Calculated properties

transition-state theory on optB88-vdW//r2SCAN+rVV10 (no better than guessing on published processes) gives the initial uptake of MoO2Cl2 after the inhibitor aniline (100 Pa; a layer with a one-molecule gap in each cell wherever it stays) on bare Mo(110) versus 4H-SiC(0001), with one OH on each top Si atom (precursor at 10 Pa) (remark: r2SCAN+rVV10 missed its lab check on sticking probabilities; first steps on ideal surfaces, not a film's selectivity; this approach missed its lab check on selectivity; uptake on Mo(110) may be too high; uptake on hydroxylated SiC is rough) a log10(rate on Mo(110) / rate on hydroxylated SiC) at 250 °C of 8.5, a log10(rate on Mo(110) / rate on hydroxylated SiC) at 400 °C of 7.9 and a log10(rate on Mo(110) / rate on hydroxylated SiC) at 550 °C of 7.5.